Calculated properties

Q: What does OFR2 give for Au4Ag3In2 (No. 12)?
A: The calculated band-gap energy is 0.00 eV.

Task: estimate the r2SCAN+SOC result for the ScZr8 (10-10) surface (No. 191) (14.9 Å thick film) (remark: doubtful: it includes the strain energy of another functional's geometry).
Answer: surface energy 1.97 J/m2

Task: estimate the MACE-MPA-0 (machine-learned potential) result for the point defect Sn(As) in VPd5As (No. 123) (1 out of 4).
Answer: substitution energy E_sub 0.04 eV

Task: estimate the MACE-MPA-0 (machine-learned potential) result for the neutral point defect O(i) in hexagonal LaH3O3 (relative to the pure elements, supercell of 28 atoms).
Answer: energy of formation 0.23 eV

Q: What does r²SCAN give for Pb4SnS4Se (Imm2)?
A: The formation energy from the elements is -0.63 eV per atom.

Task: estimate the N12 result for the (100) surface of LaPd7As2 (I4/mmm) (8.3 Å film) (remark: doubtful: it includes the strain energy of another functional's geometry).
Answer: surface energy 1.06 J/m2

Task: estimate the HSE06 result for the point defect Cs(Rb) in Rb4KF5 (No. 87) (1 out of 12) (remark: doubtful: it includes the strain energy of another functional's geometry).
Answer: substitution energy E_sub 0.14 eV

Q: What does HSE06 give for ScGa5N6 (No. 156)?
A: The unit-cell parameter a is 3.231 Å and the c is 15.75 Å.

Q: What does HISS give for W5Si3 (pentatungsten trisilicide) (No. 15)?
A: The density of states N(E) averaged over approximately E_F ± 0.4 eV is 0.445 states/eV per atom.

Q: What does SevenNet-0 (machine-learned potential) give for RhPd3As8 (No. 148) (remark: without LO-TO splitting)?
A: The maximum zone-center phonon frequency (no LO-TO splitting) is 239 cm-1.

Q: What does PBEsol give for the neutral point defect Mg(Rh) in CaMg8Rh4 (No. 12) (relative to the pure elements, supercell of 26 atoms)?
A: The energy of formation is 0.99 eV.

Task: estimate the r2SCAN+rVV10 result for the point defect Cd(Zn) in defect chalcopyrite zinc gallium selenide (1 out of 5) (remark: doubtful: it includes the strain energy of another functional's geometry).
Answer: substitution energy E_sub 0.24 eV